Computed values

BiRhGeO₆ (P3̄1c) by r²SCAN => normalized volume derivative of the magnetic moment, (V/M)(dM/dV) 2.67, bulk modulus 122 GPa
Sc₅TiC₄ (C2/m) by r²SCAN => normalized volume derivative of the magnetic moment, (V/M)(dM/dV) 0.38, bulk modulus 116 GPa
MnP₃ (Pnma) by r²SCAN => normalized volume derivative of the magnetic moment, (V/M)(dM/dV) 2.45, bulk modulus 99.3 GPa
Zr₃Mn₂Pt (P4/mmm) by r²SCAN => normalized volume derivative of the magnetic moment, (V/M)(dM/dV) 1.19, bulk modulus 89.6 GPa
Ta₂Ni₉Sn (P4/mmm) by r²SCAN => normalized volume derivative of the magnetic moment, (V/M)(dM/dV) 3.12, bulk modulus 213 GPa
spinel Ni₃O₄ by r2SCAN+U => normalized volume derivative of the magnetic moment, (V/M)(dM/dV) 0.67, bulk modulus 198 GPa
Ca2MgPtO6 (P21/c) by r²SCAN => normalized volume derivative of the magnetic moment, (V/M)(dM/dV) 0.11, bulk modulus 145 GPa
Ti₂FeAl₃ (P6₃/mmc) by r²SCAN => normalized volume derivative of the magnetic moment, (V/M)(dM/dV) 1.95, bulk modulus 125 GPa
Mo₂CrIr₅ (Amm2) by r²SCAN => normalized volume derivative of the magnetic moment, (V/M)(dM/dV) 2.94, bulk modulus 315 GPa
V₆PtSn (Pm3̄) by r²SCAN => normalized volume derivative of the magnetic moment, (V/M)(dM/dV) 6.29, bulk modulus 151 GPa
Ba₈Ag (I4/mmm) by r²SCAN => normalized volume derivative of the magnetic moment, (V/M)(dM/dV) 0.49, bulk modulus 8.8 GPa
CoGa₃ (Cmcm) by r²SCAN => normalized volume derivative of the magnetic moment, (V/M)(dM/dV) 2.31, bulk modulus 107 GPa